Simulation summary

crystal	space group	case	method	remark	result
orthorhombic PbCl2 (010) surface	-	t_film = 9.0 Å	GGA-PBEsol	-	E_vac − E_CBM 3.5 eV
CdAl2	Immm	-	MACE-MPA-0 (machine-learned potential)	doubtful: it relaxed to a cell whose proportions differ from the given one's by over 8%	E_form 0.1 eV atom⁻¹
SnGe3	R3m	substitutional B impurity at the Ge site (BGe) (next to 1 Ge and 3 Sn), substituted fraction x = 1/21	GGA-PBE	-	mean density of states in a window of roughly ±0.4 eV centred on E_F 0.125 states/eV per atom
Re3N	P-6m2	-	r²SCAN	-	E_form -0.1 eV atom⁻¹
Sn2Si5Ge7	Cm	Al substituting for Si (site 3 of 5), 1 in 15	vdW-DF-cx	doubtful: it includes the strain energy of another functional's geometry	ΔE_sub -0.3 eV
InGa2N2Sb	Cm	neutral Sb-on-In antisite (SbIn), 30-site supercell, all Δμ = 0 relative to the elemental phases	GGA-PBEsol	-	E_f 0.4 eV
TaNbN (100) surface	P4/nmm	t_film = 6.2 Å	GGA-PBE	-	γ_surf 2.4 J m-2
AcN	P63mc	O substituting for N, 1 in 24	MACE-MPA-0 (machine-learned potential)	-	ΔE_sub -3.8 eV
WHfSe4	Cm	-	r²SCAN+D3(BJ)	-	E_form -0.9 eV atom⁻¹
quaternary Heusler VFeCoAl	F-43m	(110) surface, 6.0 Å film	GGA-PBEsol	-	magnetic moment 0.1 μ_B/atom
cubic antiperovskite Ba3NBi	-	-	GGA-PBEsol	-	mean atomic volume 34 Å^3/atom
NiP2	-	thin film exposing the (001) face, about 14 Å thick, with sulfur in place of the outermost phosphorus	r²SCAN	-	workfunction 5.1 eV
Si2CGe (11-20) surface	P3m1	t_film = 8.7 Å	RPBE	-	E_vac − E_VBM 4.4 eV
honeycomb Na2IrO3	-	substitutional Al impurity at the Ir site (AlIr), x_Al = 25%	DFT-LDA	-	largest atomic spin magnetic moment 0.385 μ_B
CePrH6	P4/mmm	-	GGA-PBE	-	calculated energy gap 0.0 eV
thortveitite (Sc2Si2O7)	C2/m	Ti substituting for Sc, 1 in 10	HSE	doubtful	calculated largest E_g near the Fermi energy 3.337 eV